Q: What does DFT-r2SCAN give for Cu$_2$ZnSiSe$_3$S (Cm)?
A: The incompressibility is 76 GPa.

Task: estimate the DFT-HSE06 result for SnHgTl2Te4 (I-42m).
Answer: theoretical min. direct gap 1.05 eV, theoretical density 7.58 g/cm³ and ΔE vs. competing phases -8 meV per atom